Simulation summary

Formula; Symmetry; Method; Computed direct band gap [eV]; experimental value
BaMnTaN3; P21/c; r²SCAN; 1.83; -
beta-Li₃PO₄; -; HSE06; 8.13; Li3PO4 (γ, Pnma): band gap = 8.0 eV (single crystal)